- low-density non-crystalline InGaZnO4 (mass density 4.75 g/cm³), In atom (bonded to 5 O; 3.84 Å from the defect) at interstitial H (charge +1; as a hydroxyl; nearest metals Ga at 2.4 Å, Zn at 2.6 Å, Ga at 3.2 Å, In at 3.2 Å and Ga at 3.4 Å): HSE06 on r2SCAN geometries (remark: such values missed their lab check, which had only other elements; a learned potential made the glass; includes a lasting rearrangement of the glass) C_Q (e²qQ/h) of ¹¹⁵In 243 MHz
- a-InGaZnO (In:Ga:Zn = 4:2:3), In atom (bonded to 5 O; 3.79 Å from the defect) at an O vacancy holding one H (charge +1; as H on metal; the missing O was bonded to 2 In and 2 Ga; nearest metals Ga at 1.8 Å, Ga at 2.1 Å, In at 2.5 Å, In at 2.5 Å and Zn at 3.2 Å): LAK on r2SCAN geometries (remark: such values missed their lab check, which had only other elements; a learned potential made the glass) C_Q (e²qQ/h) of ¹¹⁵In -153 MHz
- a-InGaZnO (In:Ga:Zn = 2:1:2), In atom (with a share of the trapped electrons; neighbours O at 2.14, 2.28 and 2.50 Å; nearest metal Zn at 2.94 Å; 2.51 Å from the defect) at an O vacancy holding one H (charge -1; as H on metal; the missing O was bonded to 1 In, 1 Ga and 1 Zn; nearest metals Ga at 1.8 Å, Zn at 2.0 Å, In at 2.5 Å, Zn at 3.0 Å and Zn at 3.3 Å): LAK on r2SCAN geometries (remark: such values missed their lab check, which had only other elements; a learned potential made the glass; it may ionize in a larger cell; metals trap two of the electrons, and in HSE06 such forms are almost never as stable as charge +1; includes a lasting rearrangement of the glass) C_Q (e²qQ/h) of ¹¹⁵In -294 MHz, EFG asymmetry parameter η 0.83
- a-InGaZnO (In:Ga:Zn = 2:1:1), In atom (bonded to 5 O; 3.94 Å from the defect) at interstitial H (charge -1; as a hydroxyl; nearest metals Zn at 2.4 Å, Ga at 2.9 Å, In at 2.9 Å, In at 2.9 Å and In at 3.0 Å): LAK on r2SCAN geometries (remark: such values missed their lab check, which had only other elements; a learned potential made the glass; it may ionize in a larger cell; metals trap two of the electrons, and in HSE06 such forms are almost never as stable as charge +1) C_Q (e²qQ/h) of ¹¹⁵In -317 MHz